[PBE+D3(BJ)] AlOCl (space group Pmmn), sheet, 1 layer: IP = 7.9 eV